Within r2SCAN+D3(BJ)-ATM, tetragonal YbPd₂Pt in P4/mmm (+1.6% biaxial strain in the (001) plane, other dimensions held) is found to have an average Fermi velocity of 0.685 10⁵ m/s, an E_strain of 8.605 meV/atom and a direction-averaged in-plane stress σip (positive for tension) of 4.892 GPa.
omega-phase titanium (+0.5% uniaxial strain along [0001]) was studied in rMS-RPBEl, where its average Fermi velocity equals 2.132 10⁵ m/s, its E_strain equals 0.219 meV/atom and its uniaxial tensile stress (negative in compression) equals 1.279 GPa.